- NiTi₈ (space group I4/mmm): MACE-MPA-0 (machine-learned potential) cell volume per atom 16 Å3/atom
- SrIr2Si2 (space group I4/mmm): r2SCAN cell volume per atom 18 Å3/atom